Computed values

Within N12-SX, SnSiGe2C4 [#24] (remark: doubtful: it includes the strain energy of another functional's geometry) is found to have a mixing enthalpy with respect to P-4m2 SiGeC2 and P-4m2 SnGeC2 of 5.317 meV atom⁻¹.